At the GGA-PBEsol level, Cl randomly substituted for Rh in Rh (rhodium) (Fm-3m) (concentration of 2.9 per 100 host sites) shows a typical Cl–Cl nearest-neighbor distance of 3.92 angstrom, a typical d_NN(Cl→Rh) of 2.35 angstrom and a typical Rh–Rh nearest-neighbor distance of 2.65 angstrom.